{"compound": "Pb₂CdSeTe₂", "space_group": "#12", "system": "(100) face, t_film = 13.0 Å", "method": "HSE06", "CBM depth below vacuum [eV]": 3.50}
{"compound": "YNbN₂", "space_group": "#62", "system": "(100) face, t_film = 5.6 Å", "method": "HSE06", "computed energy band gap [eV]": 0.27}